Formula	Symmetry	Method	Result
La6RuRhIn2	R-3	r²SCAN	average La Bader charge 1.18 e; average Ru Bader charge -1.67 e; average Rh Bader charge -1.65 e; average In Bader charge -1.88 e
tetragonal Ga3AuPd4Ba2	P-4m2	r²SCAN	average Ba Bader charge 1.29 e; average Pd Bader charge -0.69 e; average Au Bader charge -0.57 e; average Ga Bader charge 0.24 e
Zr6CoBi2	P-62m	r²SCAN	average Zr Bader charge 0.94 e; average Co Bader charge -2.25 e; average Bi Bader charge -1.68 e
AgNi5Te8	F-43m	r²SCAN	average Ag Bader charge 0.00 e; average Ni Bader charge 0.11 e; average Te Bader charge -0.07 e